Simulation summary

Task: estimate the r2SCAN result for InPdCa in Pnma, no. 62 (remark: without LO-TO splitting).
Answer: ω_max(Γ) 192 cm^-1

Task: estimate the r2SCAN result for chalcopyrite CuAlSe2 in I-42d (remark: without LO-TO splitting).
Answer: ω_max(Γ) 367 cm^-1

Task: estimate the r²SCAN+U result for Mn5Sr5O13 in P4/m, no. 83 (remark: without LO-TO splitting).
Answer: ω_max(Γ) 682 cm^-1

Task: estimate the r2SCAN result for In3AlF6 in Fmmm (remark: has imaginary modes; without LO-TO splitting).
Answer: ω_max(Γ) 541 cm^-1